the aqueous conversion of [Ru(C2O4)(H2O)4] (octahedral, singlet, ligand bound by 2 carboxyl O) to [Ru(C2O4)(H2O)5] (octahedral, singlet, ligand bound by 1 carboxyl O) (balanced by liquid water; ligand, in any protonation state: oxalate) was studied in r²SCAN-D4/SMD//B3LYP-D4 with no outer waters (remark: not checked against measurements), where its standard Gibbs energy change at 25 °C equals 33.2 kJ/mol.
An O atom (bonded to 2 Ga and 1 Zn; 3.09 Å from the defect) at interstitial H (charge -1; as H on metal; nearest metals Ga at 1.5 Å, Zn at 2.5 Å, In at 2.6 Å, Zn at 2.9 Å and In at 3.3 Å) in amorphous InGaZnO4 (cooled at 270 K/ps) was studied in HSE06 on r²SCAN geometries (remark: such values missed their lab check; a learned potential made the glass; usually not the lowest form at this charge), where its quadrupole coupling C_Q of ¹⁷O equals 5.78 MHz.
the reaction Ir(MeCp)(cod)(g) + 127/8 O2(g) → Ir(s) + 14 CO2(g) + 23/4 H2(g) + 15/4 H2O(g) (cod: 1,5-cyclooctadiene) was studied in RPBE//rev-vdW-DF2 (remark: this method missed its lab check, putting depositions too far uphill), where its electronic reaction energy equals -63.54 eV, its reaction free energy with each gas at 1 bar (200 °C) equals -68.05 eV, its reaction free energy with each gas at 1 bar (300 °C) equals -68.85 eV and its reaction free energy with each gas at 1 bar (400 °C) equals -69.68 eV.
Within PBE0-D3(BJ)/SMD//B3LYP-D4, the aqueous-phase reaction of two molecules of HF with the low-k SiCOH model cluster Si(OSiH3)2(CH3)–OSiH3 that breaks the Si–O bond (explicit solvation by 3 extra waters, 1 molar etchant in preassociated form, direct channel, not via an adduct) (remark: this method missed its lab check; the change with temperature is unreliable) is found to have a log10 of the Eyring rate per bond in s⁻¹ (80 °C, 1 mol/L of preassociated etchant) of -0.7.
Within rev-vdW-DF2, the CH2CO + O → CHCO + OH reaction with all species adsorbed on Rh(111) (remark: not checked against measurements) is found to have a reaction energy (each species adsorbed separately) of 0.12 eV.
Within r²SCAN ΔSCF on r²SCAN+rVV10 geometries, a surface Al atom (bonded to 6 O; 0.9 Å below the surface's top heavy atom; one of 7 alike) of hydroxylated α-Al2O3(0001) slab carrying 15.3 bridging OH groups per square nanometer of surface is found to have a core-level Al 2p3/2 binding-energy shift (relative to the substrate's own line) of -0.05 eV, an initial-state part of the Al 2p3/2 shift (relative to the substrate's own line) of -0.28 eV and a final-state (screening) part of the Al 2p3/2 shift (relative to the substrate's own line) of 0.23 eV.
An O atom (bonded to 2 In, 1 Ga and 1 Zn; 3.39 Å from the defect) at an O vacancy (charge +2; the missing O was bonded to 2 In and 1 Ga; nearest metals Ga at 2.4 Å, In at 2.6 Å, Ga at 3.2 Å, In at 3.3 Å and Zn at 3.4 Å) in amorphous In-Ga-Zn oxide (In:Ga:Zn = 3:1:2) was studied in r2SCAN (remark: such values missed their lab check; a learned potential made the glass), where its quadrupole coupling C_Q of ¹⁷O equals -1.56 MHz and its field-gradient asymmetry η equals 0.16.
The reaction BH2* + H* → BH* + H2(g) (elimination from an adsorbed fragment; the group's H leaves with the other site's H, and its B atom bonds to that site) at two bonded surface atoms (Si-BH2 and Si-H) on otherwise H-covered Si(110) (1.25 nm² cell) was studied in transition-state theory on rev-vdW-DF2//r²SCAN+rVV10 (remark: not checked against measurements; an unconfirmed saddle), where its log10 of the rate constant of crossing the barrier in s⁻¹ (400 °C) equals 0.6, its log10 of the rate constant of crossing the barrier in s⁻¹ (600 °C) equals 3.8, its log10 of the rate constant of crossing the barrier in s⁻¹ (800 °C) equals 5.8 and its log10 of the rate constant of crossing the barrier in s⁻¹ (1000 °C) equals 7.2.